Computed values

compound	case	functional	remark	length of the O–Ga bond [Å]	d(O–Si_ads) [Å]
amorphous InGaZnO4 with 6.9 OH per nm²	surface O atom (bonded to Ga, and to Si of the adsorbate; level with the adsorbate-free surface's top heavy atom) beside the adsorbed product of the step O-SiH3* + H2O → O-SiH2(OH)* + H2 (earlier: SiH3(NiPr2) binds at O-H and loses NiPr2 as HNiPr2), coverage 0.86 per nm²	r2SCAN+rVV10	one small patch, and a learned potential made the glass; the surface is metastable, as it has a lower form; the product may have lower forms	1.79	1.62